Calculated properties

Compound; Space group; System; Theory; Remark; Result
•Si≡C_3 centre near the polar-face 4H-SiC/SiO2 interface; -; 0.8 Å into the 4H-SiC from interface 1, the Si face, (0001), of 4H-SiC against SiO2, total charge 0, reaction: Si• + NH3 → Si-NH2 + H; r²SCAN+rVV10; "one path at one site in one model; an end point may not be fully relaxed; more than one step, with one saddle converged; not checked against measurements"; energy of the transition state relative to the neutral dangling bond alone and NH3 in the gas 2.05 eV
the reaction Al(N(CH3)2)I2* → AlI2* + N(CH3)2* on Al-terminated θ-CuAl2(001); -; -; optB88-vdW//rev-vdW-DF2; this method puts whole depositions too far uphill; reaction energy (each species adsorbed separately) 0.29 eV
amorphous InGaZnO4 (cooled at 270 K/ps); -; Zn atom (bonded to 4 O at 2.00 to 2.01 Å), defect-free, quenched sample 3; r²SCAN with semicore states; "such values missed their lab check; a learned potential made the glass"; quadrupole coupling C_Q of ⁶⁷Zn 17.0 MHz
Co(iPr-amd) adsorbed on Al/Co-terminated CoAl(110); -; iPr-amd: N,N'-diisopropylacetamidinate; rev-vdW-DF2; the program warned about an electronic state; "shortest bond from adsorbate Co to surface Co 2.20 Å; shortest bond from adsorbate Co to surface Al 2.53 Å; shortest bond from adsorbate N to surface Al 2.01 Å; shortest bond from adsorbate N to surface Co 2.11 Å; shortest bond from adsorbate H to surface Co 1.82 Å; longest C-C bond length within the adsorbate 1.53 Å"
amorphous In-Ga-Zn oxide (In:Ga:Zn = 5:1:6); -; 90 O atoms, defect-free, quenched sample 2; HSE06 on r²SCAN geometries; "such values missed their lab check; a learned potential made the glass"; "mean size of the quadrupole coupling C_Q of ¹⁷O (over all) 2.79 MHz; mean size of the quadrupole coupling C_Q of ¹⁷O (over the 21 bonded to 3 metals) 3.92 MHz; mean size of the quadrupole coupling C_Q of ¹⁷O (over the 69 bonded to 4 metals) 2.45 MHz"
tetragonal PbTiO3; -; gallium incorporated on the titanium sublattice, under the most favourable growth conditions for the dopant, Δμ_Ga = -3.57 eV and Δμ_Ti = -8.05 eV relative to the elemental phases; r²SCAN with HSE06 band edges; not checked against measurements; "formation energy with Fermi level at valence band top (charge -1) 1.44 eV; formation energy with Fermi level in mid gap -0.09 eV"
tetragonal (P42/nmc) HfO2 with La on 3.12% of the cation sites and Nb on 3.12% of the cation sites; -; stress-free, one quasi-random Hf30LaNbO64 cell; r2SCAN; "not checked against measurements; the tetragonal cell is distorted, and is tetragonal only on average"; mean optical permittivity 4.72
beta-Ga2O3; C2/m; C on O's site next to C on O's site, charge -1, spin 1/2, on the O site with 3 Ga at a mean 1.87 Å and the O site with 3 Ga at a mean 1.87 Å, about C2h symmetry, nucleus: O with 4 Ga at 1.86 to 2.25 Å, 2.8 Å from the atom with the most spin, mean of 4 alike; r²SCAN on HSE06 geometries; -; "quadrupole coupling eQVzz/h of ¹⁷O 3.15 MHz; net spin on the atom (in its Voronoi cell) 0.007 electrons"
gas-phase reaction HN(CH3)2 + SiH(OSiH3)3 → H2 + Si(OSiH3)3(N(CH3)2); -; "second reactant: a molecular model of a hydride; surface modeled: silica"; ωB97X-D3(BJ); -; "H-N distance (reacting bond in the first reactant) 1.01 Å; H-N Mayer bond order (reacting bond in the first reactant) 0.98; Si-H distance (reacting bond in the second reactant) 1.47 Å; Si-H Mayer bond order (reacting bond in the second reactant) 0.97; Hirshfeld charge on the Si at the reaction site in the second reactant 0.56 e"
β-ZrF4(100) + 1 ZrF4 unit; -; reaction Zr(hfac)4* → Zr(hfac)4(g) at the added Zr atom (originally bonded to 6 F), periodic surface cell, 1.54 nm² in area; rev-vdW-DF2//r²SCAN+rVV10; "not checked against measurements; a state may be metastable; crowded by its periodic images"; desorption energy of the etch product 1.12 eV
IrAl; Pm-3m, No. 221; one N atom captured by the Al monovacancy, N coordination: 3 Al + 2 Ir; r²SCAN+rVV10 on rescaled r²SCAN geometries; "not checked against measurements; the real crystal is probably full of vacancies, unlike this ideal one"; "binding energy of interstitial N to the vacancy (positive if they attract, without zero-point energy) 0.16 eV; binding energy of interstitial N to the vacancy (positive if they attract, with zero-point energy from r2SCAN) 0.14 eV"
single F-for-O substitution in an amorphous oxide with cation composition In:Ga:Zn = 1:3:2; -; charge -1, as a fluoride ion, with two electrons trapped near it, with F bonded to Zn at 2.12 Å, Zn at 2.19 Å, In at 2.35 Å; r2SCAN; "a learned potential made the glass; the ion has left its site, so it's more like an interstitial near a neutral vacancy"; "highest harmonic wavenumber of the defect's atoms, with the host held 302 cm-1; Bader charge of that F -0.81 e"
clean copper (111) surface; -; "reaction C4H10O3P* → C4H9* + HO3P* at a full inhibitor layer of butylphosphonic acid (bound by BuPO3H2 → PC4H10O3* + ½ H2; 5.4 per nm²), 1.48 nm² of surface per supercell"; optB88-vdW//r²SCAN+rVV10; "r2SCAN+rVV10 missed its lab check on layers' densities and losses; other bonds change too; the products may lie far above their lowest places"; reaction energy (to the adsorbed products) 2.43 eV
aqueous half-reaction [Cu(CHO2)(H2O)5]⁺ + e⁻ ⇌ [Cu(CHO2)(H2O)3] + 2 H2O; -; ligand, in any protonation state: formate; PBE0-D3(BJ)/SMD//B3LYP-D4 with 12 explicit outer waters; the method's mean absolute error on like measurements is 0.19 V; standard reduction potential vs SHE 0.25 V
gas-phase reaction e + POCl3 → PCl3 + O⁺ + 2e; -; -; B2GP-PLYP-D3(BJ)//ωB97X-D3(BJ); not checked against measurements; thermochemical threshold energy at 0 K 18.85 eV
outward diffusion of H at the Al-terminated Al3Ta(110) surface; -; the most weakly bound atom of an adsorbed layer of 10.0 H atoms/nm² (7 per cell), with the others left on the surface, from its most stable site 2.15 to 5 Å deep to that up to 2.15 Å deep; BEEF-vdW on rescaled rev-vdW-DF2 geometries; "not checked against measurements; a lower route may have been missed"; overall barrier (without zero-point energy) 0.93 eV
SiC (polytype 3C, space group F-43m, dopant Sb, Si-site dopant occupancy 3.7%, concentration 1.8×10²¹ cm⁻³); -; periodic dopants in charge state q = 0, undoped lattice parameters from r2SCAN, w/o SOC; TASK on r²SCAN geometries; not checked against measurements; "shift of the valence band edge on doping (aligned at the host's cores) -0.071 eV; spectral weight kept by the valence band edge 99 %; share of the valence band edge on Sb 1.8 %; shift of the conduction band edge on doping (aligned at the host's cores) -0.140 eV; spectral weight kept by the conduction band edge 99 %; share of the conduction band edge on Sb 9.3 %"
pair of neutral V and Zr atoms in vacuum; -; lowest-lying state found, measured from the free-atom dissociation limit; scalar-relativistic MP2; not checked against measurements; "interaction energy (0.35 Å apart) 4281.3 eV; interaction energy (0.4 Å apart) 2950.6 eV; interaction energy (0.45 Å apart) 2113.1 eV; interaction energy (0.5 Å apart) 1552.5 eV; interaction energy (0.6 Å apart) 881.2 eV; interaction energy (0.7 Å apart) 519.5 eV"
single N-for-O substitution in an amorphous oxide with cation composition In:Ga:Zn = 2:1:2; -; -; DD-PBE0; "a learned potential made the glass; not checked against measurements, and a related check on crystals missed; a single hole may be bound too weakly"; standard deviation over sites of the effective correlation energy U 0.53 eV
the gas-phase dissociative ionization e⁻ + SeCl(OiPr) → Se(OiPr)⁺ + Cl + 2 e⁻; -; -; B2GP-PLYP-D3(BJ)//ωB97X-D3(BJ); not checked against measurements; thermochemical threshold energy at 0 K 10.85 eV
β-Si3N4(0001) substrate with reactive-site densities of 6.0 NH2/nm² and 6.0 NH/nm²; -; reaction N-H* + HfI4 → N-HfI3* + HI (first ligand exchange), slab model with a 1.50 nm² lateral cell; HSE06-D3(BJ)//r²SCAN+rVV10; "r2SCAN+rVV10 missed its lab check on barriers; a lower path may exist"; "transition-state energy (relative to the separated reactants) -1.21 eV; reverse barrier (from an intermediate) 0.69 eV"
InGaZnO4 (space group R3m) doped with 1.4×10²¹ cm⁻³ Nb on 11.1% of the In sites; -; crystal with Ga and Zn in separate layers, periodic array of neutral dopants, at the undoped r2SCAN lattice, a competing form, site symmetry m; r2SCAN; not checked against measurements; "energy relative to the preferred form with site symmetry m 0.09 eV; mean nearest-neighbor distance of Nb 2.168 Å; shortest nearest-neighbor distance of Nb 2.056 Å; longest nearest-neighbor distance of Nb 2.502 Å; displacement of Nb from the lattice site 0.28 Å; magnetic moment per dopant 1.02 μB"
Ir_2 on TiN(111) with the next N plane completely substituted by F; -; lowest-energy structure found, surface reactions included; r²SCAN+rVV10; "this method missed its lab check; it reacts with the surface, and a lower structure may well be missing; an idealized termination"; "binding energy per atom against isolated adatoms (positive if bound) 0.12 eV; energy per atom relative to the bulk metal 2.64 eV; binding energy per atom against free atoms (positive if bound) 4.93 eV"
amorphous Ga-Zn oxide (Ga:Zn = 5:1); -; "O atom (bonded to 2 Ga and 1 Zn; 2.46 Å from the defect) at interstitial H (charge -1; as H on metal; nearest metals Ga at 1.7 Å, Ga at 2.0 Å, Ga at 2.5 Å, Zn at 2.9 Å and Ga at 3.1 Å)"; LAK on r²SCAN geometries; "such values missed their lab check; a learned potential made the glass; usually not the lowest form at this charge"; quadrupole coupling C_Q of ¹⁷O 5.54 MHz